Calculated properties

Q: What does transition-state theory on ωB97M-V//r²SCAN+rVV10 give for the reaction [C2H3O2]* + AlMe3 → Me* + [C2H3O2]AlMe2* (AlMe3 = trimethylaluminium) at a full inhibitor layer of acetic acid (bound by AcOH + OH* → C2H3O2* + H2O; 5.4 per nm²) on amorphous Al2O3 surface bearing 7.2 OH groups per nm² (in-plane cell area 1.11 nm², pressure of the gas 10 Pa) (remark: not checked against measurements; from a constrained structure, not a true saddle; one patch of a glass that a learned potential made; the product can fall back, so it assumes a further step that takes 1 s; the reference layer relaxed to a lower form; the slab has a lower form; with estimated vibrations)?
A: The log10 of the net rate per site in s⁻¹ at 150 °C, for this reaction in the absence of competing ones is -18.4, the log10 of the net rate per site in s⁻¹ at 250 °C, for this reaction in the absence of competing ones is -16.7 and the log10 of the net rate per site in s⁻¹ at 350 °C, for this reaction in the absence of competing ones is -16.3.